Calculated properties

1. Ga2Ag2ScSr (P-3m1), +1.5% uniaxial strain along [0001]: PBEsol atomic volume 22 Å³ per atom
2. Ga3In3P2As4 (P3m1): r2SCAN formation enthalpy -0.4 eV/atom
3. Pt4FeNi3 (P4/mmm): optB88-vdW magnetic moment per atom 0.7 Bohr magnetons per atom
4. ZnCd3S2Te2 (R3m), +1% biaxial strain in the (0001) plane: PBEsol strain energy E_s 1.550 meV per atom, mean biaxial stress (tension positive) 0.890 GPa